First-principles data

formula & symmetry & method & calculated band gap [eV] \\
\hline
orthorhombic BiIn$_{2}$SbO$_{8}$ & Cmmm & HSE06 hybrid DFT & 1.33 \\
monoclinic SrNb(PO$_{4}$)$_{2}$ & C2/m & HSE06 hybrid DFT & 2.32 \\